Calculated properties

At the DFT (LDA) level, Y2BiO2 in #139 shows a density of states within about 0.4 eV of the Fermi level of 0.118 states/eV per atom.
At the DFT (r2SCAN) level, MoWTi2Si2Ge6 in #5 shows a density of states within about 0.4 eV of the Fermi level of 0.381 states/eV per atom, a highest zone-centre vibration of the computed cell of 360.6 cm⁻¹ and an energy of mixing from WTiSiGe3 and MoTiSiGe3 in the C2 structure of -0.226 meV/atom.